Simulation summary

With SOGGA, we obtain for the (10-10) facet of ScCu<sub>3</sub>Ga<sub>2</sub> (P6<sub>3</sub>/mmc, no. 194) (10.7 Å slab) (remark: doubtful: it includes the strain energy of another functional's geometry) a surface energy of 1.74 J/m2.